scission of surface-bound SiHOH into surface-bound OH and SiH on Mo(110) was studied in harmonic transition-state theory on RPBE//rev-vdW-DF2, where its log10 of the forward rate constant in s⁻¹ (200 °C) equals 2.7, its log10 of the forward rate constant in s⁻¹ (300 °C) equals 4.3, its log10 of the forward rate constant in s⁻¹ (400 °C) equals 5.5 and its log10 of the backward rate constant in s⁻¹ (300 °C, per site at unit coverages) equals 4.7.

the reaction CCHCCHC* → CHCCHC* + C* on Rh(111) was studied in harmonic transition-state theory on rev-vdW-DF2 (remark: this method missed its lab check on barriers), where its log10 of the forward rate constant in s⁻¹ (200 °C) equals 1.5, its log10 of the forward rate constant in s⁻¹ (300 °C) equals 3.5, its log10 of the forward rate constant in s⁻¹ (400 °C) equals 5.0 and its log10 of the backward rate constant in s⁻¹ (300 °C, per site at unit coverages) equals 2.4.

Within harmonic transition-state theory on rev-vdW-DF2, the Ni(CH₂CHCH₂)₂* → Ni(CH₂CHCH₂)* + CH₂CHCH₂* step on the Ni-terminated (100) facet of δ-Ni₂Si, indexed with b < a < c (remark: this method missed its lab check on barriers) is found to have a log10 of the forward rate constant in s⁻¹ (200 °C) of 11.5, a log10 of the forward rate constant in s⁻¹ (300 °C) of 11.8, a log10 of the forward rate constant in s⁻¹ (400 °C) of 12.0, a log10 of the backward rate constant in s⁻¹ (300 °C, per site at unit coverages) of 6.7 and a log10 of the reaction probability per collision from the gas (300 °C) of 0.0.

the reaction Ir(MeCp)* + H* → Ir* + MeCpH* on Ir(211) (MeCpH: 1-methylcyclopentadiene) was studied in harmonic transition-state theory on RPBE//rev-vdW-DF2 (remark: the saddle is only one stage's, and another may be higher; the barrier may be too low, as DFT didn't follow the whole path; DFT didn't follow the whole path), where its log10 of the forward rate constant in s⁻¹ (200 °C, per site at unit coverages) equals -7.7, its log10 of the forward rate constant in s⁻¹ (300 °C, per site at unit coverages) equals -4.4, its log10 of the forward rate constant in s⁻¹ (400 °C, per site at unit coverages) equals -2.0 and its log10 of the backward rate constant in s⁻¹ (300 °C, per site at unit coverages) equals 1.2.

scission of surface-bound CH₂OH into surface-bound CH₂ and OH on Co(0001) was studied in harmonic transition-state theory on optB88-vdW//rev-vdW-DF2 (remark: the same calculation in rev-vdW-DF2 missed its lab check on barriers), where its log10 of the forward rate constant in s⁻¹ (200 °C) equals 8.3, its log10 of the forward rate constant in s⁻¹ (300 °C) equals 9.2, its log10 of the forward rate constant in s⁻¹ (400 °C) equals 9.8 and its log10 of the backward rate constant in s⁻¹ (300 °C, per site at unit coverages) equals 0.5.

Within harmonic transition-state theory on rev-vdW-DF2, the splitting of surface-bound CH₂N into surface-bound CH₂ and one nitrogen adatom on the hafnium/nitrogen-terminated (100) face of HfN (remark: this method missed its lab check on barriers; the program warned about an electronic state) is found to have a log10 of the forward rate constant in s⁻¹ (200 °C) of -6.6, a log10 of the forward rate constant in s⁻¹ (300 °C) of -3.5, a log10 of the forward rate constant in s⁻¹ (400 °C) of -1.3 and a log10 of the backward rate constant in s⁻¹ (300 °C, per site at unit coverages) of 7.9.

Within harmonic transition-state theory on RPBE//rev-vdW-DF2, the reaction MeCpH* → (MeCp)* + H* on Ru(0001) (MeCpH: 1-methylcyclopentadiene) is found to have a log10 of the forward rate constant in s⁻¹ (200 °C) of 11.2, a log10 of the forward rate constant in s⁻¹ (300 °C) of 11.6, a log10 of the forward rate constant in s⁻¹ (400 °C) of 11.9, a log10 of the backward rate constant in s⁻¹ (300 °C, per site at unit coverages) of 4.9 and a log10 of the reaction probability per collision from the gas (300 °C) of -1.1.

Within harmonic transition-state theory on rev-vdW-DF2, CHCHCHC(ads) → CHCHCC(ads) + H(ads) on IrAl(110) with mixed Al/Ir termination (remark: this method missed its lab check on barriers) is found to have a log10 of the forward rate constant in s⁻¹ (200 °C) of 1.5, a log10 of the forward rate constant in s⁻¹ (300 °C) of 3.5, a log10 of the forward rate constant in s⁻¹ (400 °C) of 5.0 and a log10 of the backward rate constant in s⁻¹ (300 °C, per site at unit coverages) of 2.0.

Within harmonic transition-state theory on RPBE//rev-vdW-DF2, CHCCH* + CHC* formation from CHCCHCHC* on the (101̄1) plane of ε-TaN with a terminating N layer (remark: the barrier may be far too high, as the path may not begin at the reactant's lowest pose) is found to have a log10 of the forward rate constant in s⁻¹ (200 °C) of -2.3, a log10 of the forward rate constant in s⁻¹ (300 °C) of 0.4, a log10 of the forward rate constant in s⁻¹ (400 °C) of 2.3 and a log10 of the backward rate constant in s⁻¹ (300 °C, per site at unit coverages) of -1.2.

the reaction MoCl2* + H* → MoCl* + HCl* on Si-terminated hexagonal MoSi2(10-11) was studied in harmonic transition-state theory on rev-vdW-DF2 (remark: this method missed its lab check on barriers; a bond is so stretched that an adsorbate may be little more than its pieces; the saddle is only one stage's, and another may be higher; the path may not begin at the reactant's pose; DFT didn't follow the whole path), where its log10 of the forward rate constant in s⁻¹ (200 °C, per site at unit coverages) equals 0.5, its log10 of the forward rate constant in s⁻¹ (300 °C, per site at unit coverages) equals 2.7 and its log10 of the forward rate constant in s⁻¹ (400 °C, per site at unit coverages) equals 4.2.

the reaction between the adsorbates Ti(N(CH₃)₂)2Cl₂ and AlH₃ that leaves Ti(N(CH₃)₂)2Cl and AlH₃Cl bound to the aluminum-terminated (110) face of Al₃Ti was studied in harmonic transition-state theory on optB88-vdW//rev-vdW-DF2 (remark: the same calculation in rev-vdW-DF2 missed its lab check on barriers), where its log10 of the forward rate constant in s⁻¹ (200 °C, per site at unit coverages) equals 5.6, its log10 of the forward rate constant in s⁻¹ (300 °C, per site at unit coverages) equals 6.9, its log10 of the forward rate constant in s⁻¹ (400 °C, per site at unit coverages) equals 7.9 and its log10 of the backward rate constant in s⁻¹ (300 °C, per site at unit coverages) equals 5.3.

the reaction CH₃CH(CH₃)NCHCNC(CH₃)CH₃* + O* → CH₃CH(CH₃)NCHCNC(CH₂)CH₃* + OH* on the Ni(111) surface was studied in harmonic transition-state theory on optB88-vdW//rev-vdW-DF2 (remark: the same calculation in rev-vdW-DF2 missed its lab check on barriers), where its log10 of the forward rate constant in s⁻¹ (200 °C, per site at unit coverages) equals 4.5, its log10 of the forward rate constant in s⁻¹ (300 °C, per site at unit coverages) equals 5.8, its log10 of the forward rate constant in s⁻¹ (400 °C, per site at unit coverages) equals 6.8 and its log10 of the backward rate constant in s⁻¹ (300 °C, per site at unit coverages) equals 9.4.

the reaction Ir(C2H4)2(Cp)* + H* → Ir(C2H4)2* + CpH* on Si-terminated IrSi(011) (axes b < a < c) was studied in harmonic transition-state theory on r2SCAN+rVV10//rev-vdW-DF2 (remark: the same calculation in rev-vdW-DF2 missed its lab check on barriers; an adsorbed state has a lower form, perhaps behind a barrier; the path may rise further; only an estimate, as no saddle converged), where its log10 of the forward rate constant in s⁻¹ (200 °C, per site at unit coverages) equals 0.5, its log10 of the forward rate constant in s⁻¹ (300 °C, per site at unit coverages) equals 2.8 and its log10 of the forward rate constant in s⁻¹ (400 °C, per site at unit coverages) equals 4.4.

the reaction TaCp(CO)3* → Ta(CO)3* + (Cp)* on Si-terminated TaSi2(10-12) was studied in harmonic transition-state theory on optB88-vdW//rev-vdW-DF2 (remark: the same calculation in rev-vdW-DF2 missed its lab check on barriers; the surface itself rearranges; the barrier may be far too high, as the path may not begin at the reactant's lowest pose; no saddle was found on the path), where its log10 of the forward rate constant in s⁻¹ (200 °C) equals -0.8, its log10 of the forward rate constant in s⁻¹ (300 °C) equals 2.0, its log10 of the forward rate constant in s⁻¹ (400 °C) equals 3.9 and its log10 of the backward rate constant in s⁻¹ (300 °C, per site at unit coverages) equals 5.1.

dissociation of adsorbed SiFN(CH₃)₂ into SiN(CH₃)₂* and F* on Si-terminated NiSi₂(111) was studied in harmonic transition-state theory on RPBE//rev-vdW-DF2, where its log10 of the forward rate constant in s⁻¹ (200 °C) equals 7.9, its log10 of the forward rate constant in s⁻¹ (300 °C) equals 9.1, its log10 of the forward rate constant in s⁻¹ (400 °C) equals 9.9 and its log10 of the backward rate constant in s⁻¹ (300 °C, per site at unit coverages) equals 7.0.

Within harmonic transition-state theory on optB88-vdW//rev-vdW-DF2, the surface reaction CCCH₂O_ads → CH₂CC_ads + O_ads on single-crystal Cu(111) (remark: the same calculation in rev-vdW-DF2 missed its lab check on barriers) is found to have a log10 of the forward rate constant in s⁻¹ (200 °C) of 5.8, a log10 of the forward rate constant in s⁻¹ (300 °C) of 7.1, a log10 of the forward rate constant in s⁻¹ (400 °C) of 8.1 and a log10 of the backward rate constant in s⁻¹ (300 °C, per site at unit coverages) of 8.7.